{"formula": "Mn3IrGe", "sg": "P2_13", "xc": "DFT-r2SCAN", "electrons per atom (filled shells, Ge 4p)": 3.3, "band centre from the Fermi level (filled shells, Ge 4p) [eV]": -4.68}
{"formula": "perovskite LuGaO3", "sg": "Pnma", "xc": "DFT-r2SCAN", "electrons per atom (filled shells, Lu 5d)": 1.2, "band centre from the valence band top (filled shells, Lu 5d) [eV]": -2.48, "electrons per atom (filled shells, Lu 4f)": 14, "band centre from the valence band top (filled shells, Lu 4f) [eV]": -1.50, "electrons per atom (filled shells, Ga 4s)": 0.5, "band centre from the valence band top (filled shells, Ga 4s) [eV]": -5.50}
{"formula": "BaAgVTe3", "sg": "P2_1/m", "xc": "r²SCAN+rVV10", "electrons per atom (filled shells, Te 5s)": 1.8, "band centre from the Fermi level (filled shells, Te 5s) [eV]": -11.01, "electrons per atom (filled shells, Te 5p)": 4.9, "band centre from the Fermi level (filled shells, Te 5p) [eV]": -2.54}
{"formula": "YScIrCu", "sg": "F-43m", "xc": "DFT-r2SCAN", "electrons per atom (filled shells, Y 4d)": 2.4, "band centre from the Fermi level (filled shells, Y 4d) [eV]": -2.69, "electrons per atom (filled shells, Sc 3d)": 1.8, "band centre from the Fermi level (filled shells, Sc 3d) [eV]": -2.30, "electrons per atom (filled shells, Ir 5d)": 8.1, "band centre from the Fermi level (filled shells, Ir 5d) [eV]": -2.76}
{"formula": "K2CaPbF6", "sg": "P2_1/c", "xc": "DFT-r2SCAN", "electrons per atom (filled shells, K 3p)": 6.0, "band centre from the valence band top (filled shells, K 3p) [eV]": -11.18, "electrons per atom (filled shells, Pb 6s)": 1.9, "band centre from the valence band top (filled shells, Pb 6s) [eV]": -4.40, "electrons per atom (filled shells, Pb 6p)": 0.7, "band centre from the valence band top (filled shells, Pb 6p) [eV]": -3.21}
{"formula": "ZrW4Mo5", "sg": "P4/mmm", "xc": "DFT-r2SCAN", "electrons per atom (filled shells, Zr 4d)": 3.1, "band centre from the Fermi level (filled shells, Zr 4d) [eV]": -1.93, "electrons per atom (filled shells, W 5d)": 4.8, "band centre from the Fermi level (filled shells, W 5d) [eV]": -2.95, "electrons per atom (filled shells, Mo 4d)": 5.3, "band centre from the Fermi level (filled shells, Mo 4d) [eV]": -2.69}
{"formula": "ordered V2W2.5Mo0.5", "sg": "P4/mmm", "xc": "DFT-r2SCAN", "electrons per atom (filled shells, V 3d)": 3.9, "band centre from the Fermi level (filled shells, V 3d) [eV]": -1.65, "electrons per atom (filled shells, W 5d)": 5.0, "band centre from the Fermi level (filled shells, W 5d) [eV]": -2.32, "electrons per atom (filled shells, Mo 4d)": 5.3, "band centre from the Fermi level (filled shells, Mo 4d) [eV]": -2.81}
{"formula": "Y2ZnBi4", "sg": "P-4m2", "xc": "r²SCAN+rVV10", "electrons per atom (filled shells, Y 4d)": 2.1, "electrons per atom (filled shells, Zn 3d)": 10, "band centre from the Fermi level (filled shells, Zn 3d) [eV]": -7.93, "electrons per atom (filled shells, Bi 6s)": 1.7, "band centre from the Fermi level (filled shells, Bi 6s) [eV]": -11.10, "electrons per atom (filled shells, Bi 6p)": 3.6}
{"formula": "Sc4NiC2Bi", "sg": "P-6m2", "xc": "DFT-r2SCAN", "electrons per atom (filled shells, Sc 3d)": 1.8, "electrons per atom (filled shells, Ni 3d)": 9.0, "band centre from the Fermi level (filled shells, Ni 3d) [eV]": -1.65, "electrons per atom (filled shells, C 2p)": 3.5, "band centre from the Fermi level (filled shells, C 2p) [eV]": -2.23, "electrons per atom (filled shells, Bi 6s)": 1.8}
{"formula": "K2AuVSe4", "sg": "Fddd", "xc": "r²SCAN+rVV10", "electrons per atom (filled shells, Se 4p)": 4.7, "band centre from the valence band top (filled shells, Se 4p) [eV]": -2.48}
{"formula": "La3Al4Si4", "sg": "Immm", "xc": "DFT-r2SCAN", "electrons per atom (filled shells, Si 3p)": 2.9, "band centre from the Fermi level (filled shells, Si 3p) [eV]": -3.68}
{"formula": "Cs3Ga3V4O16", "sg": "P-1", "xc": "DFT-r2SCAN", "electrons per atom (filled shells, Cs 5p)": 5.9, "band centre from the valence band top (filled shells, Cs 5p) [eV]": -6.05, "electrons per atom (filled shells, Ga 4s)": 0.5, "band centre from the valence band top (filled shells, Ga 4s) [eV]": -5.49, "electrons per atom (filled shells, Ga 4p)": 0.7, "band centre from the valence band top (filled shells, Ga 4p) [eV]": -3.61}
{"formula": "La5Ge2Bi2", "sg": "Cmce", "xc": "r²SCAN+rVV10", "electrons per atom (filled shells, La 5d)": 2.0, "electrons per atom (filled shells, La 4f)": 0.1, "band centre from the Fermi level (filled shells, La 4f) [eV]": -1.51, "electrons per atom (filled shells, Ge 4s)": 1.4, "band centre from the Fermi level (filled shells, Ge 4s) [eV]": -7.90, "electrons per atom (filled shells, Ge 4p)": 2.9}
{"formula": "Y2CrS4", "sg": "Pca2_1", "xc": "DFT-r2SCAN", "electrons per atom (filled shells, Y 4d)": 1.7, "electrons per atom (filled shells, Cr 3d)": 4.7, "band centre from the valence band top (filled shells, Cr 3d) [eV]": -1.98, "electrons per atom (filled shells, S 3p)": 4.8, "band centre from the valence band top (filled shells, S 3p) [eV]": -3.69}
{"formula": "VCl3·6H2O", "sg": "P2_1/c", "xc": "r²SCAN+U+rVV10", "electrons per atom (filled shells, Cl 3p)": 5.6, "band centre from the valence band top (filled shells, Cl 3p) [eV]": -1.92}
{"formula": "La6Ir2AuTe3", "sg": "C2/m", "xc": "r²SCAN+rVV10", "electrons per atom (filled shells, La 5d)": 2.0, "band centre from the Fermi level (filled shells, La 5d) [eV]": -2.58, "electrons per atom (filled shells, La 4f)": 0.2, "band centre from the Fermi level (filled shells, La 4f) [eV]": -2.18, "electrons per atom (filled shells, Ir 5d)": 8.0, "band centre from the Fermi level (filled shells, Ir 5d) [eV]": -2.59}